First-principles data

r2SCAN meta-GGA gives NaSrSb (P6_3/mmc) a formation energy from the elements of -1.0 eV/atom.